We ran harmonic transition-state theory on r2SCAN+rVV10//rev-vdW-DF2 on the surface step Rh(CH₃NC(CH₃)NCH₂)(CO)₂* → Rh(CO)₂* + CH₃NC(CH₃)NCH₂* on the Rh(111) surface (remark: the same calculation in rev-vdW-DF2 missed its lab check on barriers; the slab's lower magnetic state isn't used) and found that its log10 of the backward rate constant in s⁻¹ (300 °C, per site at unit coverages) is 7.4. When the reaction SiIN(CH3)2* → N(CH3)2* + SiI* on Si/Ti-terminated C54-TiSi2(131) (axes a < b < c) is calculated with harmonic transition-state theory on rev-vdW-DF2 (remark: this method missed its lab check on barriers; the surface itself rearranges; the barrier may be far too high, as the path may not begin at the reactant's lowest pose), the log10 of the backward rate constant in s⁻¹ (300 °C, per site at unit coverages) is 4.7. When the reaction O2* → 2 O* on Ru(0001) precovered with 2.0 tmm per nm² (1.02 nm² cell, tmm: trimethylenemethane) is calculated with harmonic transition-state theory on r2SCAN+rVV10//rev-vdW-DF2 (remark: the same calculation in rev-vdW-DF2 missed its lab check on clean surfaces' barriers; no saddle, as the path falls straight to the products), the log10 of the backward rate constant in s⁻¹ (300 °C, per site at unit coverages) is -19.4. We ran harmonic transition-state theory on rev-vdW-DF2 on the dissociation of adsorbed SiHI₃ into adsorbed SiHI₂ and I on Ni/Si-terminated NiSi(010) (b < a < c setting) (remark: this method missed its lab check on barriers; a bond is so stretched that an adsorbate may be little more than its pieces; a reactant or product has no intact minimum) and found that its log10 of the backward rate constant in s⁻¹ (300 °C, per site at unit coverages) is 11.0. We ran harmonic transition-state theory on RPBE//rev-vdW-DF2 on the reaction SiCl2I2* → SiCl2I* + I* on Si-terminated hexagonal MoSi2(10-11) (remark: the surface itself rearranges) and found that its log10 of the backward rate constant in s⁻¹ (300 °C, per site at unit coverages) is -0.6 and its log10 of the reaction probability per collision from the gas (300 °C) is -14.8. When the reaction Cu(cod)* → Cu(cyclo[CCH2CH2CHCHCH2CH2CH])* + H* on Al-terminated θ-CuAl2(001) (cod: 1,5-cyclooctadiene) is calculated with harmonic transition-state theory on RPBE//rev-vdW-DF2 (remark: the surface itself rearranges), the log10 of the backward rate constant in s⁻¹ (300 °C, per site at unit coverages) is 5.4. When the cyclo[C(CH₂CH₃)CH₂CH₂CH₂CH](a) → cyclo[C(CH₂CH₃)CH₂CH₂CHCH](a) + H(a) step on a RuAl(100) slab with Al termination is calculated with harmonic transition-state theory on RPBE//rev-vdW-DF2, the log10 of the backward rate constant in s⁻¹ (300 °C, per site at unit coverages) is 4.9 and the log10 of the reaction probability per collision from the gas (300 °C) is -13.9. We ran harmonic transition-state theory on RPBE//rev-vdW-DF2 on SiBr₃N(CH₃)₂(a) → N(CH₃)₂(a) + SiBr₃(a) at the Si-terminated WSi₂(112) surface, tetragonal polymorph (remark: the saddle is mainly another motion than the bond's breaking; further bonds break past the saddle) and found that its log10 of the backward rate constant in s⁻¹ (300 °C, per site at unit coverages) is -8.9 and its log10 of the reaction probability per collision from the gas (300 °C) is -17.0. When bond cleavage in Ta(NH)Cl₄* yielding Ta(NH)Cl₃* + Cl* on ε-TaN(10-11) terminated by N atoms is calculated with harmonic transition-state theory on optB88-vdW//rev-vdW-DF2 (remark: the same calculation in rev-vdW-DF2 missed its lab check on barriers; the path may not begin at the reactant's pose), the log10 of the backward rate constant in s⁻¹ (300 °C, per site at unit coverages) is 1.0. We ran harmonic transition-state theory on RPBE//rev-vdW-DF2 on the reaction CH3CN* + O* → CH2CN* + OH* on Cu(111) and found that its log10 of the backward rate constant in s⁻¹ (300 °C, per site at unit coverages) is 12.2. When the reaction TiCp2* + H* → Ti(Cp)* + CpH* on Al-terminated Al3Ti(110) is calculated with harmonic transition-state theory on r2SCAN+rVV10//rev-vdW-DF2 (remark: the same calculation in rev-vdW-DF2 missed its lab check on barriers; a lower path, on which other bonds change too, may exist; the barrier may be far too high, as the path may not begin at the reactant's lowest pose; the path may not begin at the reactant's pose; DFT didn't follow the whole path), the log10 of the backward rate constant in s⁻¹ (300 °C, per site at unit coverages) is 2.9. We ran harmonic transition-state theory on r2SCAN+rVV10//rev-vdW-DF2 on Cl–H bond cleavage in adsorbed HCl, leaving Cl* and H*, on Al₃Ta(110) with Al termination (remark: the same calculation in rev-vdW-DF2 missed its lab check on barriers; a lower minimum than the products' lies just after the saddle) and found that its log10 of the backward rate constant in s⁻¹ (300 °C, per site at unit coverages) is 1.1. When WOBr₃* dissociation to WOBr₂* + Br* at the (110) surface of tungsten is calculated with harmonic transition-state theory on RPBE//rev-vdW-DF2 (remark: the barrier may be too low, as DFT didn't follow the whole path; the path may not begin at the reactant's pose; DFT didn't follow the whole path), the log10 of the backward rate constant in s⁻¹ (300 °C, per site at unit coverages) is 7.9. When the reaction AlH2(Me-amd)* → AlH2* + Me-amd* on Al/Sc-terminated Al3Sc(111) (Me-amd: N,N'-dimethylacetamidinate) is calculated with harmonic transition-state theory on RPBE//rev-vdW-DF2 (remark: DFT didn't follow the whole path), the log10 of the backward rate constant in s⁻¹ (300 °C, per site at unit coverages) is 7.5 and the log10 of the reaction probability per collision from the gas (300 °C) is -11.1. When the decomposition step of surface-bound cyclic CH(CH₂CH₃)CH₂CH₂CH₂CH₂CH₂ to cyclic C(CH₂CH₃)CH₂CH₂CH₂CH₂CH₂ plus adsorbed H on Mo(110) is calculated with harmonic transition-state theory on RPBE//rev-vdW-DF2, the log10 of the backward rate constant in s⁻¹ (300 °C, per site at unit coverages) is 3.3 and the log10 of the reaction probability per collision from the gas (300 °C) is -19.9. When SiH₄* + Cl* → SiH₃* + HCl* on Si-terminated CoSi₂(111) is calculated with harmonic transition-state theory on optB88-vdW//rev-vdW-DF2 (remark: the same calculation in rev-vdW-DF2 missed its lab check on barriers; only an estimate, as no saddle converged), the log10 of the backward rate constant in s⁻¹ (300 °C, per site at unit coverages) is 9.1. When the decomposition of the HI adsorbate to H and I adatoms on mixed Hf/N-terminated HfN(100) is calculated with harmonic transition-state theory on optB88-vdW//rev-vdW-DF2 (remark: the same calculation in rev-vdW-DF2 missed its lab check on barriers; the program warned about an electronic state; probably too high; no saddle, as the path falls straight to the products; a reactant or product has no intact minimum), the log10 of the backward rate constant in s⁻¹ (300 °C, per site at unit coverages) is -7.7. We ran harmonic transition-state theory on RPBE//rev-vdW-DF2 on SiH₃OC(CH₃)(CHC(CH₃)(O))_ad → acac_ad + SiH₃_ad on NiSi₂(111) (Si termination) (acac: acetylacetonate) and found that its log10 of the backward rate constant in s⁻¹ (300 °C, per site at unit coverages) is 2.5 and its log10 of the reaction probability per collision from the gas (300 °C) is -9.3. When the reaction cyclo[CCCHCHCH]* → CHCHCHCC* on Si-terminated PtSi(011) (axes b < a < c) is calculated with harmonic transition-state theory on r2SCAN+rVV10//rev-vdW-DF2 (remark: the same calculation in rev-vdW-DF2 missed its lab check on barriers; the surface itself rearranges), the log10 of the backward rate constant in s⁻¹ (300 °C) is -1.8. When MoO₂(NH₃)Cl* → MoO₂(HCl)(NH₂)* on the Mo/N-terminated β-Mo₂N(001) surface is calculated with harmonic transition-state theory on r2SCAN+rVV10//rev-vdW-DF2 (remark: the same calculation in rev-vdW-DF2 missed its lab check on barriers; a bond is so stretched that an adsorbate may be little more than its pieces; only an estimate, as no saddle converged), the log10 of the backward rate constant in s⁻¹ (300 °C) is 11.9. When the reaction Co(tmeda)Cl* → CoCl* + tmeda* on Co/Si-terminated CoSi(100) precovered with 15.4 Si per nm² (1.56 nm² cell, tmeda: tetramethylethylenediamine) is calculated with harmonic transition-state theory on optB88-vdW//rev-vdW-DF2 (remark: the same calculation in rev-vdW-DF2 missed its lab check on clean surfaces' barriers; the surface itself rearranges; the layer rearranges into a higher form than its reference, and a lower one may exist; an adsorbed state may be short-lived; the saddle has no imaginary mode on a rigid slab; the layer is metastable; a lower path, on which other bonds change too, may exist; DFT didn't follow the whole path; the saddle is mainly another motion than the bond's breaking), the log10 of the backward rate constant in s⁻¹ (300 °C, per site at unit coverages) is 5.2. When the cleavage of one O atom from adsorbed CH₃O to form CH₃* and O* on the Sc/Si termination of ScSi(010) (axes chosen so that c < a < b) is calculated with harmonic transition-state theory on rev-vdW-DF2 (remark: this method missed its lab check on barriers; the program warned about an electronic state), the log10 of the backward rate constant in s⁻¹ (300 °C, per site at unit coverages) is -7.4. When breakdown of CH₃C(N)NC already adsorbed on Al/Co-terminated CoAl(110) into CH₃CN* and CN* is calculated with harmonic transition-state theory on r2SCAN+rVV10//rev-vdW-DF2 (remark: the same calculation in rev-vdW-DF2 missed its lab check on barriers; the slab's lower magnetic state isn't used), the log10 of the backward rate constant in s⁻¹ (300 °C, per site at unit coverages) is -0.1. When the reaction PF* → F* + P* on Al/Ir-terminated IrAl(110) is calculated with harmonic transition-state theory on RPBE//rev-vdW-DF2 (remark: the saddle has no imaginary mode on a rigid slab; the saddle is mainly another motion than the bond's breaking), the log10 of the backward rate constant in s⁻¹ (300 °C, per site at unit coverages) is 9.5.